Computed values

When TaHf2W3 (space group P4/mmm) is calculated with TPSS, the ΔEf is 0.10 eV/atom.